Simulation summary

| Compound | Space group | Case | Functional | Remark | Result |
|---|---|---|---|---|---|
| TeS2 | R-3m | - | DFT (LDA) | - | lowest optical phonon frequency at Γ (imaginary shown as negative) 108.8 cm^-1 |
| Kr | P63/mmc | at 3 GPa | DFT (LDA) | - | lowest optical phonon frequency at Γ (imaginary shown as negative) 49.85 cm^-1 |
| monoclinic ZrTe₂S₆ | C2/m, No. 12 | -2% (001) biaxial strain | rVV10 | - | lowest optical phonon frequency at Γ (imaginary shown as negative) 27.24 cm^-1 |
| orthorhombic Zn₃S₂Te | Imm2, No. 44 | - | DFT (LDA) | - | lowest optical phonon frequency at Γ (imaginary shown as negative) 64.59 cm^-1 |
| tetragonal AsNbO₄ | I4₁/a, No. 88 | - | DFT (PBEsol) | - | lowest optical phonon frequency at Γ (imaginary shown as negative) -166.2 cm^-1 |
| monoclinic ZnPb₂Se₃ | Cc, No. 9 | - | DFT (r2SCAN) | - | lowest optical phonon frequency at Γ (imaginary shown as negative) 26.76 cm^-1 |
| MnP-type nickel monosilicide | - | -1% (100) biaxial strain | DFT (r2SCAN) | - | lowest optical phonon frequency at Γ (imaginary shown as negative) 166.8 cm^-1 |
| TaNi6Ga | P-6m2 | - | PET-OMat-S (machine-learned potential) | - | lowest optical phonon frequency at Γ (imaginary shown as negative) 101.6 cm^-1 |
| orthorhombic Ga₂KF₇ | Cmmm, No. 65 | at the lattice parameters of KSc₂F₇ | DFT (r2SCAN) | - | lowest optical phonon frequency at Γ (imaginary shown as negative) -109.1 cm^-1; average electronic part of the relative permittivity 2.296; long-wavelength index of refraction (isotropic average) 1.515 |
| rhombohedral ZnCd₅SSe₅ | R3, No. 146 | - | PET-OMAD-S (machine-learned potential) | - | lowest optical phonon frequency at Γ (imaginary shown as negative) 35.57 cm^-1 |
| trigonal BeCaSbH | P3m1, No. 156 | - | PET-OMAD-S (machine-learned potential) | - | lowest optical phonon frequency at Γ (imaginary shown as negative) 154.7 cm^-1 |
| monoclinic Pb₂Li₂S₃ | C2/m, No. 12 | - | DFT (PBEsol) | - | lowest optical phonon frequency at Γ (imaginary shown as negative) 46.89 cm^-1 |
| cubic ZnNiRuZr | F4̄3m, No. 216 | - | hybrid DFT (HSE06) | - | lowest optical phonon frequency at Γ (imaginary shown as negative) 187.1 cm^-1 |
| LiAlSe2 | P-3m1 | - | PET-MAD-S 1.6 (machine-learned potential) | - | lowest optical phonon frequency at Γ (imaginary shown as negative) 130.9 cm^-1; direction-averaged lattice contribution to the thermal conductivity at 300 K 2.730 W/m-K; basal-plane (⊥ c) lattice thermal conductivity at T = 300 K 3.388 W/m-K; κ_L along the c axis at 300 K 1.415 W/m-K; average κ_L at 300 K (isotopically pure) 2.766 W/m-K |
| monoclinic zinc metavanadate | C2, No. 5 | +1.8% shear, axes [010] and [001] | DFT (PBEsol) | - | lowest optical phonon frequency at Γ (imaginary shown as negative) 54.52 cm^-1; average electronic part of the relative permittivity 4.611; long-wavelength index of refraction (isotropic average) 2.147 |
| orthorhombic mercuric fluoride | Pnma, No. 62 | - | DFT (r2SCAN) | - | lowest optical phonon frequency at Γ (imaginary shown as negative) 39.01 cm^-1 |
| tetragonal MoY₂O₂ | I4/mmm, No. 139 | - | DFT (r2SCAN) | not the ground state | lowest optical phonon frequency at Γ (imaginary shown as negative) 91.10 cm^-1 |
| AlCoCuNi | Pmmm | - | DFT (PBEsol) | - | lowest optical phonon frequency at Γ (imaginary shown as negative) 142.6 cm^-1 |
| tetragonal CaSrF₄ | I4₁/amd, No. 141 | - | DFT (r2SCAN) | - | lowest optical phonon frequency at Γ (imaginary shown as negative) 119.1 cm^-1; average electronic part of the relative permittivity 2.179; long-wavelength index of refraction (isotropic average) 1.476; birefringence (n_e − n_o) -0.001 |
| rhombohedral Cd₄MgSSe₄ | R3m, No. 160 | - | DFT (r2SCAN) | - | lowest optical phonon frequency at Γ (imaginary shown as negative) 25.04 cm^-1 |
| Cu2ZnCl4 | P-42m | - | DFT (LDA) | - | lowest optical phonon frequency at Γ (imaginary shown as negative) 61.91 cm^-1 |
| tetragonal Zn₂NaKP₂ | P4mm, No. 99 | - | DFT (PBEsol) | - | lowest optical phonon frequency at Γ (imaginary shown as negative) 99.66 cm^-1 |
| Ba2PdAuP2 | P-6m2 | - | DFT (PBEsol) | - | lowest optical phonon frequency at Γ (imaginary shown as negative) 60.96 cm^-1 |
| NiAs-type CuSn | - | +2.4% (101̄0) biaxial strain | PET-OMAD-S (machine-learned potential) | - | lowest optical phonon frequency at Γ (imaginary shown as negative) 108.7 cm^-1 |
| tetragonal Ti₂Ba₃S₆ | I4/mmm, No. 139 | - | MACE-MPA-0 (machine-learned potential) | - | lowest optical phonon frequency at Γ (imaginary shown as negative) 43.06 cm^-1 |
| Hf4CF3 | Pm-3m | - | SevenNet-l3i5 (machine-learned potential) | - | lowest optical phonon frequency at Γ (imaginary shown as negative) -55.29 cm^-1 |
| MgZnSSe | R3m | +3% biaxial strain in the (10-10) plane | DFT (PBEsol) | - | lowest optical phonon frequency at Γ (imaginary shown as negative) 38.49 cm^-1 |
| tetragonal Ga₂MgSiN₄ | I4̄2m, No. 121 | at a pressure of 6 GPa | r²SCAN+D3(BJ) | - | lowest optical phonon frequency at Γ (imaginary shown as negative) 217.6 cm^-1; average electronic part of the relative permittivity 4.689; long-wavelength index of refraction (isotropic average) 2.166; birefringence (n_e − n_o) 0.017 |
| Ga3Al2AsSb4 | Imm2 | -0.75% uniaxial strain along [010] | hybrid DFT (HSE06) | - | lowest optical phonon frequency at Γ (imaginary shown as negative) 49.18 cm^-1 |
| H2P2ZrO6 | P-3m1 | - | rVV10 | - | lowest optical phonon frequency at Γ (imaginary shown as negative) -52.75 cm^-1 |
| trigonal ZnSrLiF₆ | P312, No. 149 | +1.5% (0001) biaxial strain | MACE-MPA-0 (machine-learned potential) | - | lowest optical phonon frequency at Γ (imaginary shown as negative) 85.06 cm^-1 |
| AlHfTaO6 | P42nm | on the lattice of ScHfTaO6 | DFT (PBEsol) | - | lowest optical phonon frequency at Γ (imaginary shown as negative) 41.42 cm^-1; average electronic part of the relative permittivity 4.816; long-wavelength index of refraction (isotropic average) 2.195; birefringence (n_e − n_o) 0.143 |